Calculated properties

LuMgIn2 (P4/mmm) by r2SCAN meta-GGA → atomic volume 22.9 Å3/atom
TmTl7 (Fm-3m) by r2SCAN meta-GGA → atomic volume 27.8 Å3/atom
SrCuGe (P-6m2) by r2SCAN meta-GGA → atomic volume 23.3 Å3/atom